DFT results

The reaction Ru(tmm)(CO)3 → C7H5O3Ru* + H* (by C-H scission, on the surface's metal atoms; Ru(tmm)(CO)3 = tricarbonyl(trimethylenemethane)ruthenium) on Cu(100) + ½ ML Cl (4-fold hollow, c(2×2)) (A = 1.01 nm² per cell) was studied in optB88-vdW//r2SCAN+rVV10 (remark: r2SCAN+rVV10 missed its lab check on barriers; a higher saddle may lie on the way), where its E$_{a}$ from the adsorbed state equals 2.57 eV and its ΔE‡ relative to the separated reactants equals 2.01 eV. The reaction MoOCl4* + H2 → MoHCl4(OH)* on amorphous MoO3 with 4.1 OH per nm² (a model of molybdenum's native oxide), carrying the product of O-H* + MoCl5 → O-MoCl4* + HCl (with that O pulled off the surface) (10 Pa gas pressure, 1.46 nm² cell) was studied in transition-state theory on optB88-vdW//r2SCAN+rVV10 (remark: not checked against measurements; from a constrained structure, not a true saddle; one patch of a glass that a learned potential made; the precursor's own reaction is doubtful; the product can fall back, so it assumes a further step that takes 1 s; with estimated vibrations), where its log₁₀ of the net reaction rate per surface site (s⁻¹) at 150 °C, side reactions ignored equals -22.8, its log₁₀ of the net reaction rate per surface site (s⁻¹) at 250 °C, side reactions ignored equals -20.2, its log₁₀ of the net reaction rate per surface site (s⁻¹) at 350 °C, side reactions ignored equals -18.6 and its log₁₀ of the net reaction rate per surface site (s⁻¹) at 450 °C, side reactions ignored equals -17.4.